DFT results

Ca₂Cu₃Al₅ [No. 72]; DFT (r2SCAN); average volume per atom 18.3 Å³/atom